| Formula | Symmetry | System | Method | Remark | Result |
|---|---|---|---|---|---|
| aluminum nitride | - | vacancy-Ca pair (V_N–Ca_Al), charge -2, atom: Ca with 4 N at 2.22 to 2.96 Å and 1 Al at 2.82 Å, part of the defect | HSE06 ΔSCF on r2SCAN geometries | such values missed their lab check, which had only other elements | Ca 2p BE shift referenced to the calcium-on-aluminum defect with charge -1 -1.20 eV |
| loss of one F atom from adsorbed CH₃F to the Rh(100) surface, leaving CH₃* and F* | - | - | RPBE//rev-vdW-DF2 | a lower path, on which other bonds change too, may exist | TS energy vs. gas-phase reactant 1.73 eV |
| a-Al₂O₃-coated a-In₃GaZn₂O₈ | - | model's 2 O atoms bonded to two Al and one Zn in the amorphous Al2O3 in a stack | PBEsol on HSE06 geometries | atoms' shifts narrowly missed their lab check; one small model of the interface | average initial-state oxygen 1s core-level binding energy shift with respect to the mean line position within the amorphous Al₂O₃ 0.15 eV; minimum initial-state ΔBE(O 1s) vs. mean line in the a-Al₂O₃ interior -0.12 eV; max. initial-state O 1s BE shift (vs. mean BE inside the a-Al₂O₃) 0.43 eV |
| parallel bilayer of GaSe with its upper layer shifted 1/6 of the cell's long diagonal from AbbA AbbA stacking | - | under a vertical pressure of 1 GPa, sites lettered from the bottom, anions in capitals, AbbA BccB is at 1/3 | r2SCAN+rVV10 | not checked against measurements | energy or enthalpy relative to AbbA BccB stacking 69.02 meV per unit cell; van der Waals gap (distance between facing atomic planes) 3.476 Å; potential step (top vacuum minus bottom vacuum) -4.6 mV |
| amorphous Ga-Zn-O with Ga:Zn = 1:2 | - | O atom (neighbours Ga at 1.87 Å (which has 4 O), Zn at 2.01 Å (4 O), Zn at 2.06 Å (4 O), Zn at 2.12 Å (5 O)), defect-free, quenched sample 4, 1 eV broadening, energy scale calibrated to ZnO's measured peak | r2SCAN with half a core hole | not checked against measurements; a learned potential made the glass | O K-edge XAS peak cross-section (1st of 3 peaks) 1.41 Mb; X-ray absorption cross-section σ at the 2nd of 3 O K-edge peaks 0.71 Mb; maximum cross-section of the 3rd of 3 peaks in the O K-edge absorption spectrum 0.72 Mb |
| niobium disilicide | P6₂22 | vacancy-O pair (V_Nb–Oᵢ) | r2SCAN + defect scattering theory | not checked against measurements; another form has nearly the same energy | isotropic average of the dilute-limit defect resistivity per at.% 70.3 μΩ cm per at.%; a-axis residual resistivity per atomic percent in the dilute limit 88.6 μΩ cm per at.%; c-axis residual resistivity per atomic percent in the dilute limit 33.7 μΩ cm per at.% |
| B at the Σ19(331)[11̄0] STGB in fcc Cu | - | most stable site, one solute atom per 1.11 nm² | r2SCAN | - | distance from the B solute to the nearest Cu atom 2.05 Å; Bader partial charge of the B impurity atom -0.35 e; V_Voronoi of the B solute 8.3 Å^3 |
| zinc blende AlN with Li on 8.33% of the cation sites and Si on 16.7% of the cation sites | - | stress-free, one quasi-random Al36Si8Li4N48 cell | r2SCAN | not checked against measurements | a-axis length 4.346 Å |
| amorphous Ga-Zn oxide (Ga:Zn = 5:1) | - | O atom (bonded to 3 Ga; 3.54 Å from the defect) at an O vacancy with one H 2.1 Å away (charge -1; as H on metal; the missing O was bonded to 3 Ga; the metals nearest to the vacant site are Ga at 1.5 Å, Ga at 1.6 Å, Ga at 2.1 Å, Ga at 3.2 Å and Zn at 3.3 Å) | r2SCAN | not checked against measurements; a learned potential made the glass; metals trap two of the electrons; without the cell's charged background, about 0.2 eV higher per unit of positive charge; with the core hole its sign may differ | initial-state O 1s binding energy relative to the average for oxygen in the defect-free film 0.40 eV; initial-state O 1s core-level shift (CLS) from the same atom's binding energy in the pristine structure -0.32 eV |
| amorphous Ga-Zn-O with Ga:Zn = 2:1 | - | Zn atom (with a share of the trapped electrons; neighbours O at 1.98, 2.05 and 2.15 Å; nearest metal Zn at 2.45 Å; 4.13 Å from the defect) at interstitial H (charge -1; as a hydroxyl; nearest metals Zn at 2.3 Å, Ga at 2.4 Å, Ga at 2.5 Å, Zn at 2.6 Å and Ga at 3.3 Å) | HSE06 ΔSCF on r2SCAN geometries | not checked against measurements; a learned potential made the glass; it may ionize in a larger cell; metals trap two of the electrons; without the cell's charged background, about 0.2 eV higher per unit of positive charge | Zn 2p BE shift vs. mean Zn BE of the defect-free film -0.55 eV |
| wurtzite beryllium oxide | P6₃mc | H-B pair (Hᵢ–B_Be), charge -4, C1 symmetry, local vibrational mode: the highest of 2, mainly a stretch of B-H | RPBE at r2SCAN's lattice | the structure may be metastable in r2SCAN | harm. freq. 2834 cm-1 |
| amorphous In-Ga-O with In:Ga = 1:2 | - | In atom (bonded to 6 O; 3.55 Å from the defect) at an O vacancy (charge +2; the missing O was bonded to 2 In and 1 Ga; nearest metals Ga at 2.2 Å, In at 2.5 Å, Ga at 2.5 Å, In at 2.9 Å and In at 3.5 Å) | r2SCAN | not checked against measurements; a learned potential made the glass; without the cell's charged background, about 0.2 eV higher per unit of positive charge; with the core hole its sign may differ | initial-state In 1s binding energy relative to the average for indium in the defect-free film -0.02 eV; initial-state In 1s core-level shift (CLS) from the same atom's binding energy in the pristine structure -0.29 eV |
| reaction Mo(acac)3* + O* → Mo(acac)2* + CH3C(O)2CHC(CH3)O* on Mo(110) precovered with 6.8 O per nm² | - | 1.75 nm² cell, acac: acetylacetonate | harmonic transition-state theory on r2SCAN+rVV10//rev-vdW-DF2 | the same calculation in rev-vdW-DF2 missed its lab check on clean surfaces' barriers; a lower path, on which other bonds change too, may exist; may be too fast, as any rise to the separated fragments isn't counted | log₁₀(k1/s⁻¹), forward step, per site with θ = 1 for each adsorbed reactant, T = 200 °C -7.2; log₁₀(k1/s⁻¹), forward step, per site with θ = 1 for each adsorbed reactant, T = 300 °C -3.6; log₁₀(k1/s⁻¹), forward step, per site with θ = 1 for each adsorbed reactant, T = 400 °C -1.1 |
| C on O's site with added H near the interface of amorphous SiO2 on β-Ga2O3(-201) | - | 3.2 Å into the β-Ga2O3 from interface 1 | HSE06 | one site in one model; includes a wider rearrangement of the stack; an unsure charge correction; the passivant doesn't stay bonded at the defect; its depth differs with its charge; not checked against measurements | hydrogen binding energy (positive when bound, relative to the free atom) for a charge-conserving reaction at q = +5 4.82 eV; binding energy (positive if bound) relative to a free H atom (Fermi level at mid-gap of β-Ga2O3) 5.66 eV |
| amorphous phase of In-Ga-Zn-O with 5:1:6 cation stoichiometry | - | O atom (neighbours Zn at 1.89 Å (which has 4 O), Ga at 1.95 Å (5 O), In at 2.14 Å (5 O); 2.35 Å from the defect) at interstitial H (charge -1; as H on metal; nearest metals Zn at 1.6 Å, In at 2.0 Å, Zn at 2.4 Å, Zn at 2.6 Å and Zn at 3.2 Å) | HSE06 ΔSCF on r2SCAN geometries | not checked against measurements; a learned potential made the glass; usually not the lowest form at this charge; includes a lasting rearrangement of the glass; without the cell's charged background, about 0.2 eV higher per unit of positive charge | O 1s BE shift vs. mean O BE of the defect-free film -0.68 eV |
| 4H-SiC | P63mc | Mg on Si's site next to Sc on Si's site, 4H polytype, charge 0, spin 3/2, on the hexagonal site of Si and the quasi-cubic site of Si, about Cs symmetry, nucleus: Si with 4 C at 1.82 to 1.88 Å, 3.95 Å from the atom with the most spin, mean of 2 alike | HSE06 | the ground state is unsure; the isotropic part lacks core polarization | isotropic ²⁹Si hyperfine parameter A_iso 9.12 MHz; anisotropic part b of the silicon-29 hyperfine interaction (where A∥ = a + 2b) -0.56 MHz |
| zinc blende Si₀.₅Ge₀.₅ | F4̄3m | O-Sb pair (Oᵢ–Sb_Si), an ordered alloy, charge -1, Cs symmetry | PBEsol at r2SCAN's lattice | - | ⟨d(O–Si)⟩ (defect O, 2 neighbors, 64-site cell, 1 k-point) 1.763 Å |
| silicon carbodiimide nitride | Aea2 | Mo in an interstitial position (Moᵢ) | HSE06 | - | Mo–N nearest-neighbour bond length for charge +3 2.12 Å; Mo–N nearest-neighbour bond length for charge +2 2.03 Å; Mo–N nearest-neighbour bond length for charge +1 1.99 Å; Mo–N nearest-neighbour bond length for charge 0 2.01 Å; Mo–C nearest-neighbour bond length for charge -1 2.10 Å; Mo–C nearest-neighbour bond length for charge -2 2.04 Å |
| (101̄0)-oriented GaN with one Ga–NH₂ bond per surface Ga and one N–H bond per surface N | - | etch step *Ga + *NH2 + HCl(g) + H2O(g) → *Ga-Cl + H2O(g) + NH3(g) (HCl turning NH2 into NH3, with H2O as the proton's relay), 0.99 nm² cell | r2SCAN+rVV10 | - | length of the newly formed Ga–Cl bond in the product 2.24 Å |
| beta-gallium oxide | C2/m | vacancy-In pair (V_O–In_Ga), charge +1, spin 1/2, on the Ga site with 4 O at a mean 1.84 Å and the O site with 3 Ga at a mean 1.91 Å, about Cs symmetry, nucleus: O with 4 Ga at 1.92 to 2.08 Å, 3.99 Å from the atom with the most spin | r2SCAN on HSE06 geometries | this charge is never the stable one; in a test radical the isotropic part was over 25% off the all-electron value | isotropic hyperfine interaction with the oxygen-17 nucleus -23.0 MHz; electron–nuclear dipolar coupling constant T for ¹⁷O (A∥ = A_iso + 2T) -3.39 MHz |
| ZnO:Be (25 cat%), layered hexagonal structure with the layers fixed flat | - | clamped to the wurtzite phase's (0001) plane at -2% biaxial strain, one quasi-random Zn36Be12O48 cell | r2SCAN | not checked against measurements | relative energy with respect to the wurtzite film 271.4 meV per formula unit |
| hydroxylated (001)-oriented monoclinic HfO₂ surface with 7.6 × 10¹⁴ bridging OH/cm² | - | band of the antisymmetric Mo-O stretch of O bonded to two Hf and Mo (mixed with the skeletal bend at Hf bonded to seven O; skeletal bend at Mo bonded to five O; the higher in wavenumber of 2 such; one mode per cell) at the reacting site after the step O-H* + O-MoO2Cl* → (O)2MoO2* + HCl (earlier: MoO2Cl2 binds at O-H and loses Cl as HCl), 1.1 nm² cell | rev-vdW-DF2 | not checked against measurements; the product may have lower forms; less sure, as it couples to atoms that were held | infrared intensity I⊥ (per cell, field perpendicular to the surface plane) 10 km/mol |
| O diffusion along the Σ11 (113)[1-10] symmetric tilt grain boundary in fcc Ir | - | - | RPBE | the same calculation in r2SCAN missed its lab check | activation energy for diffusion along [11̄0] (including any defect formation energy) 1.78 eV; activation energy for diffusion along [332̄] (including any defect formation energy) 2.34 eV; minimum activation energy over directions, referenced to bulk diffusion -0.85 eV; Qgb,min − Q_bulk + E_seg -1.49 eV |
| trinickel silicide | Pm3̄m | Si-site K (K_Si), rich limits set by the pure elements or spontaneous vacancies, ignoring other compounds | PBEsol on r2SCAN geometries | not checked against measurements | defect formation energy of dissolved K, Ni-rich chemical potentials, bulk K reference 4.89 eV; defect formation energy of dissolved K, Si-rich chemical potentials, bulk K reference 7.01 eV |
| corundum (alumina) | - | Si-C pair (Si_Al–C_O), charge +1, spin 1, about C1 symmetry, nucleus: O with 4 Al at 1.85 to 2.03 Å, 2.58 Å from the atom with the most spin | HSE06 | - | ¹⁷O A-tensor eigenvalue of smallest magnitude -11.9 MHz; ¹⁷O HFC principal value Aii (second largest in magnitude) -12.3 MHz; largest-magnitude principal value of the ¹⁷O hyperfine tensor -29.6 MHz; A_iso^core(¹⁷O) 4.47 MHz |
| hydrogenated amorphous SiCN with 21 atomic percent hydrogen (simulated as Si₄₆N₃₂C₂₆H₂₈) | - | reaction Si-C + HCl → Si-Cl + H-C of one molecule with one Si-C bond, mean over 2 typical bonds | r2SCAN+rVV10 | this method missed its lab check on reaction energies; the glass is a bond-switching model; this glass's gap and easiest reactions may be those of defects; many such bonds gave no path | reaction energy relative to the gas-phase molecule and the pristine glass (negative = exothermic) -0.55 eV |
| reaction Co(Me-amd)2* → Co(Me-amd)* + Me-amd* on Co(0001) | - | Me-amd: N,N'-dimethylacetamidinate | RPBE//rev-vdW-DF2 | the reactant is unbound in this method, so this means little | barrier height from the adsorbed reactant to the transition state 0.70 eV |
| gas-phase reaction La(Me-amd)3 + H2O → La(OH)(Me-amd)2 + HMe-amd | - | Me-amd: N,N'-dimethylacetamidinato | transition-state theory on r2SCAN-D4//PBE0-D3(BJ) | not checked against measurements; the saddle lies below the separated products; the reactants first form a complex; the barrier from the reactants' complex may be much higher; at the collision or kT/h limit | log10 k_eff (s⁻¹) per molecule at 100 Pa co-reactant pressure and 400 °C 6.9 |
| the aqueous oxidation of the Si-H bond of Si(SiH3)F2-H (a cluster model of silicon) by peracetic acid with HF | - | 3 further explicit waters, etchant at 1 mol/L, its parts already together, multistep oxidation | PBE0-D3(BJ)/SMD//B3LYP-D4 | this method missed its lab check | Δ‡G at 25 °C (greatest increase from the reactants or any preceding local minimum) 58.4 kJ/mol; common logarithm of the transition-state theory (TST) rate per bond per second with 1 molar pre-associated etchant at 25 °C 2.6 |
| amorphous SiO₂ slab carrying 4.1 F atoms per nm² of surface | - | etch step (*O)3SiF + CHF3(g) → (*O)2SiF2 + *OCHF2 (CHF3 breaking the Si-O back bond), at the Si that starts bonded to F at 1.56, O at 1.61, O at 1.62 and O at 1.64 Å, whose 1.64 Å bond breaks, 1.45 nm² cell | transition-state theory on HSE06-D3(BJ)//r2SCAN+rVV10 with a ωB97M-V cluster correction | r2SCAN+rVV10 missed its lab check on barriers; a lower path may exist; one patch of a glass that a learned potential made; one site of one small amorphous model; the surface is metastable, as it has a lower form | decadic logarithm of the barrier-crossing frequency per vacant site in s⁻¹ from the gas at 1 Torr and 25 °C -44.5; decadic logarithm of the barrier-crossing frequency per vacant site in s⁻¹ from the gas at 1 Torr and 250 °C -24.5; decadic logarithm of the barrier-crossing frequency per vacant site in s⁻¹ from the gas at 1 Torr and 600 °C -13.7; log base 10 of the per-second reaction rate constant of the adsorbed species at 25 °C -38.8; log base 10 of the per-second reaction rate constant of the adsorbed species at 250 °C -17.0; log base 10 of the per-second reaction rate constant of the adsorbed species at 600 °C -5.3 |
| oxygen vacancy near the interface of a HfO₂/SiO₂ bilayer on (001)-oriented Si₀.₇₅Ge₀.₂₅ strained to the lattice parameter of Si | - | 0.3 Å into the Si0.75Ge0.25 from interface 1, the upper (001) face of Si0.75Ge0.25 against SiO2, total charge 0, reaction: Si-Si + H2 → Si-H + H-Si | r2SCAN | one path at one site in one model; only H's modes are counted; not checked against measurements | ZPE correction to the forward barrier (H) -0.041 eV; ΔZPE of the forward barrier for D -0.029 eV; ZPE correction to the reverse activation energy (H) -0.095 eV; ΔZPE‡_rev (D) -0.067 eV; reaction-energy shift from zero-point motion for ¹H 0.054 eV; zero-point energy contribution to ΔE of reaction, with deuterium 0.038 eV |
| amorphous phase of In-Ga-Zn-O with 5:1:3 cation stoichiometry | - | O atom (bonded to 4 In; 3.57 Å from the defect) at an O vacancy holding one H (charge -1; as H on metal; the missing O was bonded to 3 In and 1 Zn; nearest metals In at 2.0 Å, In at 2.0 Å, Zn at 2.3 Å, In at 2.5 Å and In at 3.7 Å) | LAK on r2SCAN geometries | such values missed their lab check; a learned potential made the glass; it may ionize in a larger cell; metals trap two of the electrons, and in HSE06 such forms are almost never as stable as charge +1 | C_Q(¹⁷O) 3.06 MHz |